Calculated properties

GeSi2C3 in No. 8, +2% biaxial strain in the (001) plane, other dimensions held
functional: r2SCAN
strain energy: 13.55 meV/atom
mean biaxial stress (tension positive): 9.297 GPa

Zn3Cd2In2S8 in F222, -3.6% biaxial strain in the (001) plane
functional: BEEF-vdW
strain energy: 13.64 meV/atom
mean biaxial stress (tension positive): -2.504 GPa

K2NaLiSSe in No. 25, -1% biaxial strain in the (100) plane
functional: PET-MAD-S 1.6+D3(BJ) (machine-learned potential)
strain energy: 0.917 meV/atom
mean biaxial stress (tension positive): -0.612 GPa

Cd3ZnSTe3 in No. 160, +3% biaxial strain in the (11-20) plane
functional: Stillinger-Weber (force field)
strain energy: 14.56 meV/atom
mean biaxial stress (tension positive): 2.516 GPa

wurtzite AlN, -2.4% biaxial strain in the (11-20) plane, other dimensions held
functional: r2SCAN
strain energy: 20.15 meV/atom
mean biaxial stress (tension positive): -13.07 GPa

SeS2 in No. 5, +1.5% uniaxial strain along [010]
functional: rev-vdW-DF2
remark: doubtful: it relaxed to a cell whose proportions differ from the given one's by over 8%
strain energy: 0.171 meV/atom
axial stress under uniaxial loading (tensile positive): 0.166 GPa

TiZr2S2Se4 in C2/m, +2.25% biaxial strain in the (010) plane
functional: rVV10
strain energy: 6.081 meV/atom
mean biaxial stress (tension positive): 1.725 GPa

Cd3HgS2Se2 in No. 160, +3% biaxial strain in the (10-10) plane
functional: optB88-vdW
strain energy: 9.978 meV/atom
mean biaxial stress (tension positive): 1.873 GPa